Task: estimate the LDA result for B2 PdCu (Pm-3m) (-1% biaxial strain in the (111) plane).
Answer: frequency of the lowest Γ-point optical mode (negative values denote imaginary frequencies) 225.1 cm^-1

Q: What does GGA-PBEsol give for tetragonal AuAg2Zn (P4/mmm)?
A: The frequency of the lowest Γ-point optical mode (negative values denote imaginary frequencies) is 88.55 cm^-1.

Task: estimate the SevenNet-0 (machine-learned potential) result for cubic LiYPdSn (F-43m).
Answer: frequency of the lowest Γ-point optical mode (negative values denote imaginary frequencies) 99.83 cm^-1

Q: What does EAM (force field) give for tetragonal Fe3CoNi2 (P4/mmm)?
A: The frequency of the lowest Γ-point optical mode (negative values denote imaginary frequencies) is 100.2 cm^-1.

Q: What does LDA give for corundum-type indium(III) sulfide ([0001]–[1-100] shear strain: +4.5%)?
A: The frequency of the lowest Γ-point optical mode (negative values denote imaginary frequencies) is 62.22 cm^-1.

Q: What does r²SCAN give for tetragonal Ca3LaFe4C4 (I4mm) (-1.5% isotropic strain within the (100) plane)?
A: The frequency of the lowest Γ-point optical mode (negative values denote imaginary frequencies) is 87.73 cm^-1.

Q: What does N12 give for tetragonal Al3N2P (I-4m2)?
A: The frequency of the lowest Γ-point optical mode (negative values denote imaginary frequencies) is 163.6 cm^-1.

Q: What does rVV10 give for monoclinic As2OSe2 (C2/m)?
A: The frequency of the lowest Γ-point optical mode (negative values denote imaginary frequencies) is -213.4 cm^-1.

Task: estimate the r²SCAN result for orthorhombic In3AlAs3Sb (Pmm2) (P = 0.5 GPa).
Answer: frequency of the lowest Γ-point optical mode (negative values denote imaginary frequencies) 41.38 cm^-1

Q: What does HSE give for VRuIrGa (F-43m) (at 4.5 GPa)?
A: The frequency of the lowest Γ-point optical mode (negative values denote imaginary frequencies) is 206.1 cm^-1.

Q: What does r²SCAN give for trigonal Al2BPAs2 (P3m1) (P = 12 GPa)?
A: The frequency of the lowest Γ-point optical mode (negative values denote imaginary frequencies) is 53.90 cm^-1.

Q: What does GGA-PBEsol give for monoclinic CuSbTe (C2/c)?
A: The frequency of the lowest Γ-point optical mode (negative values denote imaginary frequencies) is 32.85 cm^-1.

Q: What does r²SCAN give for orthorhombic MgCd3S2Se2 (Fmm2)?
A: The frequency of the lowest Γ-point optical mode (negative values denote imaginary frequencies) is 53.20 cm^-1, the direction-averaged lattice contribution to the thermal conductivity at room temperature is 5.719 W m⁻¹ K⁻¹ and the orientation-averaged phonon thermal conductivity at room temperature for isotopically pure material is 5.858 W m⁻¹ K⁻¹.

Q: What does r²SCAN+D3(BJ) give for orthorhombic antimony triselenide (Pnma) (+2% strain along the [001] axis, no transverse cell relaxation)?
A: The frequency of the lowest Γ-point optical mode (negative values denote imaginary frequencies) is 17.05 cm^-1.

Task: estimate the rVV10 result for triclinic AuSeCl (P-1).
Answer: frequency of the lowest Γ-point optical mode (negative values denote imaginary frequencies) 46.13 cm^-1

Task: estimate the BEEF-vdW result for CuAu-ordered CuInS2 (P-4m2) (+1.5% biaxial strain in the (110) plane).
Answer: frequency of the lowest Γ-point optical mode (negative values denote imaginary frequencies) 63.71 cm^-1

Task: estimate the MACE-MPA-0 (machine-learned potential) result for Y2CuZnAs2O2 (P-4m2) (+1.6% biaxial strain in the (110) plane).
Answer: frequency of the lowest Γ-point optical mode (negative values denote imaginary frequencies) 50.09 cm^-1

Task: estimate the SevenNet-0 (machine-learned potential) result for CuGeF6 (P-1) (-1% biaxial strain in the (001) plane).
Answer: frequency of the lowest Γ-point optical mode (negative values denote imaginary frequencies) 82.72 cm^-1

Task: estimate the HSE result for TiAl2 (Cmmm) (-2% biaxial strain in the (100) plane).
Answer: frequency of the lowest Γ-point optical mode (negative values denote imaginary frequencies) 222.3 cm^-1

Task: estimate the HSE result for Al3BN2P2 (P-4m2) (+0.8% biaxial strain in the (001) plane).
Answer: frequency of the lowest Γ-point optical mode (negative values denote imaginary frequencies) 185.3 cm^-1

Task: estimate the r²SCAN result for trigonal Ba3Sc2WO9 (P-3m1).
Answer: frequency of the lowest Γ-point optical mode (negative values denote imaginary frequencies) 96.79 cm^-1, direction-averaged lattice contribution to the thermal conductivity at room temperature 5.202 W m⁻¹ K⁻¹, κ_ph(300 K) perpendicular to the c axis 5.167 W m⁻¹ K⁻¹, lattice thermal conductivity κ_L along c at room temperature 5.271 W m⁻¹ K⁻¹ and orientation-averaged phonon thermal conductivity at room temperature for isotopically pure material 5.215 W m⁻¹ K⁻¹

Q: What does r²SCAN give for monoclinic Cu2HgCl2Br2 (C2)?
A: The frequency of the lowest Γ-point optical mode (negative values denote imaginary frequencies) is 27.78 cm^-1.

Q: What does r²SCAN give for orthorhombic BeZnTe2 (Pmn21) (uniaxially strained by -2.4% along [001])?
A: The frequency of the lowest Γ-point optical mode (negative values denote imaginary frequencies) is 56.05 cm^-1, the average electronic part of the relative permittivity is 7.377 and the directionally averaged long-wavelength refractive index is 2.716.

Q: What does r²SCAN give for triclinic Li2CaMgBr4Cl2 (P1) (uniaxially strained by -2% along [010])?
A: The frequency of the lowest Γ-point optical mode (negative values denote imaginary frequencies) is 58.24 cm^-1, the average electronic part of the relative permittivity is 3.053 and the directionally averaged long-wavelength refractive index is 1.747.

Q: What does HSE give for cubic CaCd3O4 (Pm-3m)?
A: The frequency of the lowest Γ-point optical mode (negative values denote imaginary frequencies) is 102.9 cm^-1.

Q: What does r²SCAN give for orthorhombic Ca2Mg2SiGe (Pmc21)?
A: The frequency of the lowest Γ-point optical mode (negative values denote imaginary frequencies) is 106.0 cm^-1.

Q: What does r²SCAN give for rhombohedral ordered In0.6Ga0.4N (R3m)?
A: The frequency of the lowest Γ-point optical mode (negative values denote imaginary frequencies) is 56.35 cm^-1, the direction-averaged lattice contribution to the thermal conductivity at room temperature is 51.04 W m⁻¹ K⁻¹, the κ_ph(300 K) perpendicular to the c axis is 59.04 W m⁻¹ K⁻¹ and the orientation-averaged phonon thermal conductivity at room temperature for isotopically pure material is 52.52 W m⁻¹ K⁻¹.

Q: What does r²SCAN give for tetragonal Cs2CdO2 (I4/mmm)?
A: The frequency of the lowest Γ-point optical mode (negative values denote imaginary frequencies) is 49.11 cm^-1, the direction-averaged lattice contribution to the thermal conductivity at room temperature is 1.251 W m⁻¹ K⁻¹, the κ_ph(300 K) perpendicular to the c axis is 1.028 W m⁻¹ K⁻¹, the lattice thermal conductivity κ_L along c at room temperature is 1.698 W m⁻¹ K⁻¹ and the orientation-averaged phonon thermal conductivity at room temperature for isotopically pure material is 1.253 W m⁻¹ K⁻¹.

Task: estimate the rev-vdW-DF2 result for Al2S2IBr (Cm) (+2.4% shear strain between [010] and [100]).
Answer: frequency of the lowest Γ-point optical mode (negative values denote imaginary frequencies) 36.51 cm^-1

Task: estimate the PET-MAD-S 1.6+D3(BJ) (machine-learned potential) result for Li2GeSe3 (Imm2) (+2% biaxial strain in the (001) plane, other dimensions held).
Answer: frequency of the lowest Γ-point optical mode (negative values denote imaginary frequencies) 54.75 cm^-1

Task: estimate the GGA-PBEsol result for rhombohedral Rb2AuCl (R-3m).
Answer: frequency of the lowest Γ-point optical mode (negative values denote imaginary frequencies) 52.40 cm^-1, average electronic part of the relative permittivity 3.135, directionally averaged long-wavelength refractive index 1.771 and Δn (n_e − n_o) -0.072

Q: What does GGA-PBEsol give for tetragonal La2CaAl (P4mm)?
A: The frequency of the lowest Γ-point optical mode (negative values denote imaginary frequencies) is 66.83 cm^-1.